| Crystal | Space group | System | Theory | Remark | Result |
|---|---|---|---|---|---|
| Ge(100)-(2×1), with one OH and one H on each dimer, and every OH on the same side of the row | - | Zr atom (in C9H17N2Zr; bonded to 2 N and 5 C, and to O of the surface) of the adsorbed product of the step O-H* + ZrCp(NMe2)3 → O-Zr(C5H5)(NMe2)2* + HNMe2, coverage 0.78 per nm² | r²SCAN+rVV10 | the product may have lower forms | shortest bond length Zr-N 2.04 Å; longest bond length Zr-N 2.11 Å; shortest bond length Zr-C 2.50 Å; longest bond length Zr-C 2.56 Å; bond length Zr-O (to the surface) 1.96 Å; height above the adsorbate-free surface's top heavy atom 1.9 Å |
| amorphous In-Zn oxide (In:Zn = 1:5) | - | Zn atom (bonded to 4 O; 3.78 Å from the defect) at interstitial H (charge -1; as a hydroxyl; nearest metals Zn at 2.4 Å, Zn at 2.4 Å, In at 2.6 Å, Zn at 2.7 Å and In at 2.9 Å) | r2SCAN meta-GGA | such values missed their lab check; a learned potential made the glass; it may ionize in a larger cell; metals trap two of the electrons, and in HSE06 such forms are almost never as stable as charge +1 | quadrupole coupling C_Q of ⁶⁷Zn 12.3 MHz; field-gradient asymmetry η 0.83 |
| α-aluminum oxide | - | La_Al–Y_Al pair, charge -1, spin 1/2, about C1 symmetry, nucleus: La with 9 O at 2.18 to 3.06 Å, part of the defect, 3.37 Å from the atom with the most spin | HSE06 hybrid DFT | hardly checked against measurements for such a metal; the isotropic part lacks core polarization | principal ¹³⁹La hyperfine value (smallest in size) 109 MHz; principal ¹³⁹La hyperfine value (middle in size) 123 MHz; principal ¹³⁹La hyperfine value (largest in size) 139 MHz |
| SiO2 on the polar faces of 4H-SiC | - | C atom (bonded to 4 Si at 1.85 to 2.14 Å; 3.0 Å from the defect's centre; 3.9 Å into the 4H-SiC from the interface at the Si face (0001) of 4H-SiC) at a C vacancy (charge -2; 6.4 Å into the 4H-SiC from the interface at the Si face (0001) of 4H-SiC) in a stack | PBEsol ΔSCF on HSE06 geometries | atoms' shifts narrowly missed their lab check; one small model of the interface | core-level C 1s binding-energy shift (relative to the same atom without the defect) -1.25 eV; initial-state part of the C 1s shift (relative to the same atom without the defect) -1.04 eV; final-state (screening) part of the C 1s shift (relative to the same atom without the defect) -0.21 eV |
| amorphous Ga-Zn oxide (Ga:Zn = 1:2) | - | Zn atom (neighbours O at 1.91, 2.03 and 2.05 Å; H at 1.66 Å; nearest metal Zn at 2.55 Å; 1.66 Å from the defect) at an O vacancy holding two H (charge 0; as two H on metals; the missing O was bonded to 1 Ga and 3 Zn; nearest metals Ga at 1.7 Å, Zn at 2.2 Å, Zn at 2.4 Å, Zn at 2.5 Å and Zn at 3.3 Å) | r²SCAN ΔSCF | not checked against measurements; a learned potential made the glass; includes a lasting rearrangement of the glass | core-level Zn 2p binding-energy shift (relative to its element's mean in the defect-free film) 0.33 eV |
| gas-phase reaction W(CH3O)2Br3 + CH3OH → W(CH3O)3Br2 + HBr | - | - | PW6B95-D3(BJ)//ωB97X-D3(BJ) | the same calculation in ωB97M-V missed its lab check on activation energies; the saddle lies below the separated products; strong spin-orbit coupling is left out | activation enthalpy at 298 K (from separated reactants, doublet path) -3.4 kJ/mol |
| SiH3SiHSiH3 adsorbed at 2.9 PF3 nm⁻² precoverage on the Ni-terminated δ-Ni2Si(100) surface (axes b<a<c) | - | 1.05 nm² of surface per periodic cell | r²SCAN+rVV10//rev-vdW-DF2 | the same calculation in rev-vdW-DF2 missed its lab check on clean surfaces; the layer rearranges into a higher form than its reference, and a lower one may exist; an adsorbate has partly split | formation energy (against SiH4(g) and H2(g)) -3.39 eV |
| layered hexagonal Zn0.67Mg0.33O with Si donors on 4.17% of the cation sublattice and compensating metal-site vacancies on 4.17% of it, flat layers imposed | - | fully relaxed Zn28Mg16Si2O48 supercell, one special quasi-random structure | r2SCAN meta-GGA | the same calculation in HSE06 missed its lab check | calculated band gap (counting any defect levels) 1.84 eV |
| monoclinic zirconium dioxide | P2_1/c | vacancy on the O sublattice, three-coordinate oxygen site, charge state +2, defect density 1 × 10^20 cm^-3, without electron-phonon scattering | HSE06 (partly with r²SCAN force constants) + T-matrix and Boltzmann transport | the same calculation in r2SCAN missed its lab check on dopants that give free carriers; the defect's scattering is probably a little low; the host's anharmonic force constants fit less well than usual; a lower structure may have been missed; this charge state may not be the stable one | mean phonon-defect scattering rate (1.5 THz) 2.9 ns⁻¹; mean phonon-defect scattering rate (2 THz) 9.4 ns⁻¹; mean phonon-defect scattering rate (3 THz) 73 ns⁻¹; mean phonon-defect scattering rate (4 THz) 140 ns⁻¹; mean phonon-defect scattering rate (6 THz) 150 ns⁻¹ |
| a bilayer of GaSe-type GaInS2 (S-Ga-In-S from the bottom) with its upper layer shifted 5/6 of the cell's long diagonal from AbbA AccA stacking | - | sites lettered from the bottom, anions in capitals, AbbA BaaB is at 1/3 | r²SCAN+rVV10 | not checked against measurements | energy relative to AbbA BaaB stacking 46.70 meV per unit cell; interlayer spacing between the facing atomic planes 3.489 Å; electrostatic potential step (vacuum above minus below) -771.3 mV |
| (CH3)2NNH2(ads) → CH3N(CH2)NH2(ads) + H(ads) on Mo(110) at an I precoverage of 5.3 nm⁻² | - | 1.12 nm² of surface per periodic cell | r²SCAN+rVV10//rev-vdW-DF2 | the same calculation in rev-vdW-DF2 missed its lab check on clean surfaces' barriers; the barrier may be too high, as the path starts above the reactants' lowest state; any barrier to entering the layer is left out | energy of the transition state relative to the gas-phase reactant -0.19 eV |
| surface reaction CH3C(CH3)NCH_ads → CH3C(CH2)NCH_ads + H_ads on NiSi(010) terminated by both Ni and Si atoms (axis convention b < a < c) | - | - | harmonic transition-state theory on optB88-vdW//rev-vdW-DF2 | the same calculation in rev-vdW-DF2 missed its lab check on barriers | log10 of the forward rate constant in s⁻¹ (200 °C) 5.4; log10 of the forward rate constant in s⁻¹ (300 °C) 6.8; log10 of the forward rate constant in s⁻¹ (400 °C) 7.8; log10 of the backward rate constant in s⁻¹ (300 °C, per site at unit coverages) 4.3 |